Calculated properties

compound; space group; case; theory; result
ZrTaRu2; P4/mmm; +2.4% strain along [100], no Poisson relaxation; r2SCAN; "mean nearest-neighbour (NN) spacing 2.771 Å; minimum distance from Ru to its nearest neighbors 2.738 Å; maximum first-shell bond length around ruthenium 3.543 Å"
Mn2B; Fddd; +1.2% shear strain between [001] and [100]; r2SCAN; "mean nearest-neighbour (NN) spacing 2.102 Å; minimum distance from Mn to its nearest neighbors 2.123 Å; maximum first-shell bond length around manganese 2.677 Å"
GeSnTe2; P4/mmm; +1.5% shear strain between [001] and [110]; r2SCAN; "mean nearest-neighbour (NN) spacing 3.090 Å; minimum distance from Te to its nearest neighbors 3.090 Å; maximum first-shell bond length around tellurium 3.091 Å"
WIr4; I4/m; cell parameters taken from WPt4; r2SCAN; "mean nearest-neighbour (NN) spacing 2.736 Å; average of the 12 shortest interatomic distances from the Ir site 2.789 Å"
In6GaN7; R3; +2.4% strain along [1-100], no Poisson relaxation; r2SCAN; "mean nearest-neighbour (NN) spacing 2.103 Å; minimum distance from Ga to its nearest neighbors 1.983 Å; maximum first-shell bond length around gallium 2.003 Å"
NbNi2Al; P4/mmm; cell parameters taken from NbPd2Al; r2SCAN; "mean nearest-neighbour (NN) spacing 2.673 Å; average of the 12 shortest interatomic distances from the Ni site 2.782 Å"
Pt5InGe; P4/mmm; +1.5% (001) biaxial strain, out-of-plane dimension fixed; r2SCAN; "mean nearest-neighbour (NN) spacing 2.634 Å; minimum distance from In to its nearest neighbors 2.865 Å; maximum first-shell bond length around indium 2.886 Å"
InSiTe3; P-31m; +1% biaxial strain in the (0001) plane, other dimensions held; HSE06+D3; "mean nearest-neighbour (NN) spacing 2.569 Å; minimum distance from Te to its nearest neighbors 2.509 Å; maximum first-shell bond length around tellurium 2.509 Å"